Calculated properties

## GaNi9Sr2(021) slab [Cmmm]
r2SCAN results
γ_surf: 1.53 J m-2

## P2Se6Sr2 [P2_1/c]
r2SCAN results
net magnetization: 0.00 μ_B/atom

## CoSnF6 [R-3]
HSE06 results
calculated band gap Eg: 4.09 eV

## GaSi3Ti2(110) slab [Amm2]
r2SCAN results
WF: 4.21 eV

## hexagonal GdSi2
r2SCAN results
compression modulus: 89 GPa

## double perovskite ErMoO6Sr2
r2SCAN results
volumetric mass density: 6.48 g/cm³
energy above the convex hull of competing phases: -1 meV atom⁻¹

## La4O18RhSi5 [P1]
HSE06 results
calculated smallest direct band-gap energy Eg,dir: 2.64 eV

## BeNa2O4Si [Pca2_1], point defect V_O^{0}
r2SCAN results
vacancy-induced Δμ_tot: 0.00 μB

## cubic O3SrTi(211) slab [Pm-3m]
r2SCAN results
γ_surf: 1.24 J m-2

## AgCdInS3 [Cm]
DD-r2SCANH with spin-orbit coupling results
Eg^dir − Eg (DD-r2SCANH): 0.00 eV

## zincblende MgS
G0W0 from r2SCAN results
calculated Eg (G0W0): 5.59 eV

## HSbTi3(211) slab [Pm-3m]
r2SCAN results
γ_surf: 1.53 J m-2